Computed values

ωB97M-V/SMD//B3LYP-D4 with no outer waters run on [Ni(C6H5O)(H2O)5]⁺ dissolved in water, octahedral, triplet, ligand bound by 1 phenolic O; ligand, in any protonation state: phenolate finished: highest occupied molecular orbital (HOMO) energy = -8.001 eV, LUMO level (possibly a diffuse orbital) = 0.508 eV, implicit-solvent free energy of solvation = -327.7 kJ/mol, dipole moment in the center-of-mass frame = 12.17 D
optB88-vdW//rev-vdW-DF2 run on adsorbed CH3C(O)NCH on Ru(10-15) (remark: the same calculation in rev-vdW-DF2 missed its lab check) finished: formation energy relative to CH4(g), NH3(g), H2O(g) and H2(g) = 2.27 eV
binary-encounter-Bethe (BEB) theory on Hartree-Fock orbitals with an ωB97M-V threshold run on gaseous GeCl2(CO), name: carbonyldichlorogermanium (remark: not checked against measurements) finished: electron-impact TICS at 12 eV = 0.333 Å², electron-impact TICS at 15 eV = 1.73 Å², electron-impact TICS at 20 eV = 4.47 Å², electron-impact TICS at 30 eV = 8.38 Å², electron-impact TICS at 50 eV = 11.5 Å², electron-impact TICS at 70 eV = 12.0 Å²
r2SCAN run on low-density non-crystalline InGaZnO4 (mass density 4.75 g/cm³), Zn atom (bonded to 4 O; 2.45 Å from the defect) at an O vacancy holding one H (charge -1; as H on metal; the missing O was bonded to 2 In and 1 Zn; nearest metals In at 2.1 Å, In at 2.1 Å, Zn at 2.2 Å, Zn at 2.7 Å and Zn at 3.6 Å) (remark: not checked against measurements; a learned potential made the glass; metals trap two of the electrons, and in HSE06 such forms are almost never as stable as charge +1; without the cell's charged background, about 0.2 eV higher per unit of positive charge; with the core hole its sign may differ) finished: Zn 1s binding energy shift without final-state effects, relative to the Zn average in the defect-free film = 0.14 eV, Zn 1s BE shift (initial state only, same atom, defective minus pristine) = -0.51 eV
r2SCAN ΔSCF on r2SCAN+rVV10 geometries run on non-crystalline HfO2 carrying 6.7 OH per nm² of surface, C atom (bonded to 2 H and 2 C; level with the adsorbate-free surface's top heavy atom) of intact adsorbed BuSH, adsorption density 0.84 nm⁻² (remark: not checked against measurements; one small patch, and a learned potential made the glass) finished: core-level C 1s binding-energy shift (relative to C bonded to 2 H and 2 C in gaseous BuSH, 1.52 and 1.53 Å from its heavy neighbours) = -1.33 eV, initial-state part of the C 1s shift (relative to C bonded to 2 H and 2 C in gaseous BuSH, 1.52 and 1.53 Å from its heavy neighbours) = -0.23 eV, final-state (screening) part of the C 1s shift (relative to C bonded to 2 H and 2 C in gaseous BuSH, 1.52 and 1.53 Å from its heavy neighbours) = -1.10 eV
r2SCAN on r2SCAN+rVV10 geometries run on B- and P-doped silica glass with B:P:Si = 3:2:14 (simulated as Si28B6P4O75), one triplet O2 molecule, site of lowest insertion energy in one supercell, nearest atom of the unperturbed glass 2.84 Å from its center, tightest contact O–O 2.89 Å (remark: not checked against measurements; the glass is a bond-switching model; the search can miss sites where the gas takes an electron or reacts) finished: E(host + dissolved gas) − E(host) − E(free gas) = -0.08 eV
r2SCAN+rVV10 run on hydroxylated wurtzite ZnO(0001), with 5.6 bridging OH per nm², surface O atom (bonded to 2 H and Zn; donating 2 H bonds to O; 0.5 Å above the adsorbate-free surface's top heavy atom) beside reacted acetic acid (split into C2H3O2 (on Zn) and H (on O)), coverage 0.92 per nm² (remark: the slab has an unscreened polarization field; other products may be lower) finished: shortest O-H bond distance = 0.98 Å, maximum O–H bond length = 0.99 Å, length of the O–Zn bond = 2.07 Å, shortest H···acceptor distance for H-bonds donated to O = 1.79 Å
r2SCAN+rVV10//rev-vdW-DF2 run on reaction Nb(N(CH3)2)2* → Nb(CH3NCH2)(N(CH3)2)* + H* on Si-terminated NbSi2(10-12) (remark: the same calculation in rev-vdW-DF2 missed its lab check) finished: activation energy from the adsorbed reactant = 1.19 eV
LAK on r2SCAN geometries run on Ga2O3 (amorphous), O atom (bonded to 3 Ga; 2.20 Å from the defect) at an O vacancy holding two H (charge +2; as one H on metal and a hydroxyl; the missing O was bonded to 4 Ga; nearest metals Ga at 1.8 Å, Ga at 2.1 Å, Ga at 2.2 Å, Ga at 2.4 Å and Ga at 3.3 Å) (remark: such values missed their lab check; a learned potential made the glass) finished: oxygen-17 quadrupolar coupling C_Q = 4.70 MHz
r2SCAN run on TiSi2 (space group Fddd), Hf migration by the vacancy mechanism, on Ti's site, paired with a vacancy of Ti, axes a < b < c (remark: this method missed its lab check; an upper bound) finished: diffusion activation energy at constant vacancy concentration = 3.93 eV
B2GP-PLYP-D3(BJ)//ωB97X-D3(BJ) run on e + C2F3Cl → Cl + C2F3+ + 2e (dissociative ionization, gas phase), parent molecule: chlorotrifluoroethylene (remark: this method's mean absolute error is over its lab check's limit; a ground state's spin is unsure) finished: Eth (thermochemical, 0 K) = 14.03 eV
HSE06 on r2SCAN geometries run on amorphous oxide with a metal composition of In:Ga:Zn = 4:2:3, O atom (bonded to 1 In, 1 Ga and 1 Zn; 3.80 Å from the defect) at interstitial H (charge -1; as H on metal; nearest metals In at 2.0 Å, In at 2.0 Å, In at 2.3 Å, Zn at 3.0 Å and Zn at 3.0 Å) (remark: such values missed their lab check; a learned potential made the glass; usually not the lowest form at this charge; includes a lasting rearrangement of the glass) finished: oxygen-17 quadrupolar coupling C_Q = 4.83 MHz